DFT results

ScGe (Pnma), Pb substituting for Ge, 6.25% Pb by HSE -> N(E) within ~0.4 eV of EF 0.370 states/eV per atom
Ba2YAg3Bi4 (P-4m2) by TM -> N(E) within ~0.4 eV of EF 0.425 states/eV per atom
HfSnTe4 (P3m1), I substituting for Te (site 3 of 4), 1 in 16 by rev-vdW-DF2 -> N(E) within ~0.4 eV of EF 0.457 states/eV per atom
cubic Pt3Al, palladium at the aluminum position (Pd_Al), dopant: Pd, 12.5% by r²SCAN -> N(E) within ~0.4 eV of EF 0.721 states/eV per atom
Zr2CoZn (P4/mmm), Mg substituting for Zn, 1 in 8 by r²SCAN -> N(E) within ~0.4 eV of EF 0.638 states/eV per atom, total magnetization of the cell 0.001 μB, max. atomic spin moment ms 1.592 μB
PtPdV6Si4 (Pm, #6) by MS-PBEl -> N(E) within ~0.4 eV of EF 0.657 states/eV per atom
Ga6N3As2Sb (Cm, #8), tin at the gallium position (Sn_Ga) (site 4 of 6), sublattice concentration 1/18 by r²SCAN -> N(E) within ~0.4 eV of EF 0.050 states/eV per atom
CaPt4Ga6 (P-6m2, #187), mercury at the gallium position (Hg_Ga) (5-fold site), sublattice concentration 1/18 by HSE -> N(E) within ~0.4 eV of EF 0.298 states/eV per atom